Computed values

interface between ZrCu5 and CdZnTe2(001) by r²SCAN with HSE06 band edges (remark: this method failed its lab check) -> electron barrier 0.83 eV, hole barrier 0.64 eV
interface between Ba and 6H-SiC(000-1) by r²SCAN -> interface energy 1.35 J/m²
Ta(110) on Si3N4(10−10) (β-silicon nitride structure) by r²SCAN+rVV10 -> spacing 1.82 Å
Nb3Te on Ge(110) by r²SCAN -> interface energy 0.53 J/m²